Simulation summary

formula  symmetry  case  theory  calculated band-gap energy [eV]  lab value
WRu₃  No. 139  -  PBEsol  0.00  -
ordered TaW₀.₅Mo₀.₅  No. 123  -  HSE06  0.00  -
Hf3ZrCo2  Pmc21  (110) surface, 7.6 Å film  HSE06  0.00  -
LaFeSi₃(100) slab  No. 107  6.2 Å thick film  HSE06  0.00  -
Pd₃In₂As(100) slab  No. 36  5.8 Å thick film  r2SCAN  0.00  -
SnGe₅Si₅C  No. 8  -  HSE06  0.00  -
Ca₂SnTe₃  No. 71  -  HISS  1.69  -
ordered Ga₀.₇₅Al₀.₂₅P₀.₅Sb₀.₂₅As₀.₂₅  No. 1  -  HSE06  1.04  -
NiCu₄(110) slab  No. 87  4.0 Å thick film  LDA  0.00  bulk Cu0.8Ni0.2 (alloy): band gap = 0 eV (metallic, no gap)
Ti₂GeO₆  No. 136  -  r2SCAN  1.77  -
Ga₁₃C₂  No. 166  -  optB88-vdW  0.00  -
V₃Ru(001) slab  No. 63  6.3 Å thick film  PBEsol  0.00  -
Na₂HgSnSe₄  No. 82  -  r2SCAN  1.50  -
Cs2SnHg2Te4  C2/m  -  r2SCAN  0.36  -
K2NaNbSe4  I-42m  -  HSE06  2.39  -
La₉Ga₄(001) slab  No. 87  7.6 Å thick film  r2SCAN  0.00  -